Within r²SCAN ΔSCF on HSE06 geometries, a Si atom (bonded to 1 H at 1.48 Å, 2 O at 1.64 to 1.65 Å and 1 Si at 2.31 Å; bonded to the added H; 0.2 Å into the Si0.75Ge0.25 from the interface) at interstitial H (charge 0; spin moment 1 μB; 0.6 Å into the amorphous SiO2 from the interface) in a stack of SiO₂/strained-Si₀.₇₅Ge₀.₂₅(001) (in-plane lattice constant of Si) (remark: atoms' shifts narrowly missed their lab check; one small model of the interface; the alloy is an ordered stand-in; the mean of any spin-split line; includes a wider rearrangement of the stack; the frozen core made Si's shifts 12% too large in test molecules) is found to have a core-level Si 2p binding-energy shift (relative to the same atom without the defect) of -0.26 eV. The Be_Si defect in 4H-silicon carbide (4H polytype, charge -2, on the Si site with 4 C at 1.89 to 1.90 Å, atom: Si with 4 C at 1.83 to 1.91 Å, 3.0 Å from the defect) was studied in PBEsol ΔSCF on r²SCAN geometries (remark: such values missed their lab check; the frozen core may make Si's shifts 10 to 20% too large), where its core-level Si 2p binding-energy shift (relative to the same site in the perfect crystal) equals -0.94 eV and its core-level Si 2p binding-energy shift (relative to the mean over Si's sites in the perfect crystal) equals -0.92 eV. A Si atom (bonded to 3 C at 1.87 to 2.01 Å; 1.8 Å from the defect's centre; 3.5 Å into the 4H-SiC from the interface at the Si face (0001) of 4H-SiC) at a C vacancy (charge 0; 3.8 Å into the 4H-SiC from the interface at the Si face (0001) of 4H-SiC) in a stack of SiO₂/4H-SiC stack with (0001) and (000-1) interfaces was studied in HSE06 ΔSCF (remark: atoms' shifts narrowly missed their lab check; one small model of the interface; the frozen core made Si's shifts 12% too large in test molecules), where its core-level Si 2p binding-energy shift (relative to the same atom without the defect) equals -0.17 eV. Within r²SCAN ΔSCF on HSE06 geometries, a Si atom (bonded to 1 O at 1.69 Å, 1 N at 1.75 Å and 2 Si at 2.33 to 2.36 Å; bonded to the added O; 1.2 Å into the Si from the interface) at a regular Si-Si bond with added H and OH (charge 0; 1.0 Å into the Si from the interface) in a stack of nitrided SiO2 on Si(001) (remark: atoms' shifts narrowly missed their lab check; one small model of the interface; the frozen core made Si's shifts 12% too large in test molecules) is found to have a core-level Si 2p binding-energy shift (relative to the same atom without the defect) of 0.73 eV. Within HSE06 ΔSCF, a Si atom (bonded to 2 O at 1.64 to 1.66 Å, 1 Si at 2.31 Å and 1 Ge at 2.33 Å; bonded to the added O; 0.7 Å into the Si0.75Ge0.25 from the Si0.75Ge0.25/SiO2 interface at the channel's upper face) at a Si dangling bond (backed by one Ge, one O and one Si) with added OH (charge 0; 0.2 Å into the amorphous SiO2 from the Si0.75Ge0.25/SiO2 interface at the channel's upper face) in a stack of Si₀.₇₅Ge₀.₂₅(001) channel strained to Si with HfO₂/SiO₂ as gate dielectric (remark: atoms' shifts narrowly missed their lab check; one small model of the interface; the alloy is an ordered stand-in; the frozen core made Si's shifts 12% too large in test molecules) is found to have a core-level Si 2p binding-energy shift (relative to the same atom without the defect) of 0.50 eV. A Si atom (bonded to 1 H at 1.47 Å, 1 N at 1.71 Å and 2 Si at 2.33 to 2.35 Å; bonded to the added H; 1.2 Å into the Si from the interface) at interstitial H (charge 0; spin moment 1 μB; at the interface) in a stack of Si4O5N2 on Si(001) was studied in r²SCAN ΔSCF on HSE06 geometries (remark: atoms' shifts narrowly missed their lab check; one small model of the interface; the mean of any spin-split line; atoms move off their sites; the frozen core made Si's shifts 12% too large in test molecules), where its core-level Si 2p binding-energy shift (relative to the same atom without the defect) equals -0.96 eV. Within PBEsol ΔSCF on HSE06 geometries, a Si atom (bonded to 3 O at 1.67 to 1.74 Å and 1 Hf at 2.82 Å; 1.3 Å from the defect's centre; 0.7 Å into the amorphous SiO2 from the interface) at an O vacancy (charge 0; 0.6 Å into the amorphous SiO2 from the interface) in a stack of monoclinic HfO2(001) on amorphous SiO2 (remark: atoms' shifts narrowly missed their lab check; one small model of the interface; the frozen core made Si's shifts 12% too large in test molecules) is found to have a core-level Si 2p binding-energy shift (relative to the mean line inside the amorphous SiO2 without the defect) of -2.13 eV, an initial-state part of the Si 2p shift (relative to the mean line inside the amorphous SiO2 without the defect) of -1.06 eV and a final-state (screening) part of the Si 2p shift (relative to the mean line inside the amorphous SiO2 without the defect) of -1.07 eV. Within PBEsol ΔSCF on HSE06 geometries, a Si atom (bonded to 1 H at 1.43 Å and 3 O at 1.60 to 1.64 Å; bonded to the added H; 3.0 Å into the amorphous SiO2 from the interface) at interstitial H (charge -1; 2.5 Å into the amorphous SiO2 from the interface) in a stack of amorphous Hf0.5Zr0.5O2 on amorphous SiO2 (remark: atoms' shifts narrowly missed their lab check; one small model of the interface; the frozen core made Si's shifts 12% too large in test molecules; not converged with the cell's size) is found to have a core-level Si 2p binding-energy shift (relative to the same atom without the defect) of -0.90 eV and an initial-state part of the Si 2p shift (relative to the same atom without the defect) of -0.98 eV. Within HSE06 ΔSCF, a Si atom (bonded to 2 Si at 2.37 to 2.50 Å and 1 Ge at 2.42 Å; 2.0 Å from the defect's centre; 2.1 Å into the Si0.5Ge0.5 from the interface) at a Ge vacancy (charge -1; spin moment 1 μB; 3.5 Å into the Si0.5Ge0.5 from the interface) in a stack of pseudomorphic Si0.5Ge0.5 on Si(001) (remark: atoms' shifts narrowly missed their lab check; one small model of the interface; the mean of any spin-split line; includes a move of the unpaired electrons, which photoemission may not show; the frozen core made Si's shifts 12% too large in test molecules) is found to have a core-level Si 2p binding-energy shift (relative to the same atom without the defect) of -0.12 eV. Within HSE06 ΔSCF, a Si atom (bonded to 1 O at 1.62 Å and 3 N at 1.75 to 1.77 Å; 3.6 Å from the defect's centre; 1.6 Å into the amorphous Si3N4 from the interface) at an N vacancy with added Cl (charge 0; 1.9 Å into the amorphous SiO2 from the interface) in a stack of SiO₂/Si₃N₄ interface (remark: atoms' shifts narrowly missed their lab check; one small model of the interface; atoms move off their sites; the frozen core made Si's shifts 12% too large in test molecules) is found to have a core-level Si 2p binding-energy shift (relative to the same atom without the defect) of 0.26 eV. A Si atom (bonded to 3 O at 1.54 to 1.56 Å; 2.2 Å from the defect's centre; 3.6 Å into the amorphous SiO2 from the interface) at an O vacancy (charge +2; 3.1 Å into the amorphous SiO2 from the interface) in a stack of a-ZrO₂ on a-SiO₂ was studied in HSE06 ΔSCF (remark: atoms' shifts narrowly missed their lab check; one small model of the interface; the frozen core made Si's shifts 12% too large in test molecules), where its core-level Si 2p binding-energy shift (relative to the same atom without the defect) equals 2.00 eV. Within PBEsol ΔSCF on HSE06 geometries, a Si atom (bonded to 1 P at 2.20 Å and 3 Si at 2.37 to 2.42 Å; bonded to the added P; 1.6 Å into the Si from the interface) at a Si dangling bond (backed by two Si and one O) with P in place of the Si (charge -2; 0.4 Å into the Si from the interface) in a stack of HfO₂ layer on the (001) surface of silicon (remark: atoms' shifts narrowly missed their lab check; one small model of the interface; includes a wider rearrangement of the stack; the frozen core made Si's shifts 12% too large in test molecules) is found to have a core-level Si 2p binding-energy shift (relative to the same atom without the defect) of -0.23 eV, an initial-state part of the Si 2p shift (relative to the same atom without the defect) of -0.20 eV and a final-state (screening) part of the Si 2p shift (relative to the same atom without the defect) of -0.03 eV. A Si atom (bonded to 3 O at 1.59 to 1.60 Å and 1 S at 2.33 Å; 2.6 Å from the defect's centre; 1.4 Å into the amorphous SiO2 from the interface) at an O vacancy (charge +2; 1.8 Å into the amorphous SiO2 from the interface) in a stack of monolayer MoS₂ capped with amorphous SiO₂ was studied in HSE06 ΔSCF on HSE06+D3(BJ) geometries (remark: atoms' shifts narrowly missed their lab check; one small model of the interface; includes a wider rearrangement of the stack; the frozen core made Si's shifts 12% too large in test molecules), where its core-level Si 2p binding-energy shift (relative to the same atom without the defect) equals 1.00 eV. Within HSE06 ΔSCF, a Si atom (bonded to 1 H at 1.51 Å, 1 O at 1.67 Å and 2 Si at 2.35 to 2.37 Å; bonded to the added H; 0.5 Å into the Si from the interface) at an O vacancy with added 2 H (charge 0; 0.2 Å into the Si from the interface) in a stack of Al₂O₃ layer on the (001) surface of silicon (remark: atoms' shifts narrowly missed their lab check; one small model of the interface; includes a wider rearrangement of the stack; the frozen core made Si's shifts 12% too large in test molecules) is found to have a core-level Si 2p binding-energy shift (relative to the mean line inside the Si without the defect) of 1.22 eV. A Si atom (bonded to 1 H at 1.63 Å, 3 Ge at 2.36 to 2.53 Å and 1 Si at 2.37 Å; bonded to the added H; 6.2 Å into the Si0.5Ge0.5 from the Si0.5Ge0.5/SiO2 interface at the channel's upper face) at interstitial H (charge -1; 7.2 Å into the Si0.5Ge0.5 from the Si0.5Ge0.5/SiO2 interface at the channel's upper face) in a stack of Si₀.₅Ge₀.₅(001) channel strained to Si with HfO₂/SiO₂ as gate dielectric was studied in PBEsol ΔSCF on HSE06 geometries (remark: atoms' shifts narrowly missed their lab check; one small model of the interface; the alloy is an ordered stand-in; the frozen core made Si's shifts 12% too large in test molecules), where its core-level Si 2p binding-energy shift (relative to the mean line inside the Si0.5Ge0.5 without the defect) equals -0.36 eV, its initial-state part of the Si 2p shift (relative to the mean line inside the Si0.5Ge0.5 without the defect) equals -0.41 eV and its final-state (screening) part of the Si 2p shift (relative to the mean line inside the Si0.5Ge0.5 without the defect) equals 0.05 eV. Within PBEsol ΔSCF on r²SCAN geometries, the Mg_Si-Si_N associate in beta-silicon nitride (space group P6₃/m) (charge +3, on the N site with 3 Si at 1.73 to 1.74 Å, atom: Si with 3 N at 1.71 to 1.76 Å, 1.7 Å from the defect) (remark: such values missed their lab check; the frozen core may make Si's shifts 10 to 20% too large) is found to have a core-level Si 2p binding-energy shift (relative to the perfect crystal) of 0.98 eV. A Si atom (bonded to 1 H at 1.50 Å and 3 O at 1.60 to 1.71 Å; bonded to the added H; 2.6 Å into the amorphous SiO2 from the electrode's outer plane) at H on O's site (2.0 Å into the amorphous SiO2 from the electrode's outer plane) in a stack of TiN(001)/a-SiO₂/TiN(001) stack with 1.7 extra O atoms per nm² was studied in LAK ΔSCF on r²SCAN geometries (remark: atoms' shifts narrowly missed their lab check; one small model of the interface; the shift's zero is unsure by a few tenths of an eV; the frozen core made Si's shifts 12% too large in test molecules), where its core-level Si 2p binding-energy shift (relative to the mean line 3 to 5.5 Å from the metal in the amorphous SiO2 without the defect) equals -0.80 eV. Within r²SCAN ΔSCF, B on N's site next to Si on B's site in h-BN (space group P63/mmc) (at the measured lattice, charge -1, atom: Si with 2 N at 1.69 Å and 1 B at 1.75 Å, part of the defect) (remark: such values missed their lab check; the frozen core may make Si's shifts 10 to 20% too large) is found to have a core-level Si 2p binding-energy shift (relative to Si on B's site at charge +1) of -4.36 eV, an initial-state part of the Si 2p shift (relative to Si on B's site at charge +1) of -3.82 eV and a final-state (screening) part of the Si 2p shift (relative to Si on B's site at charge +1) of -0.54 eV.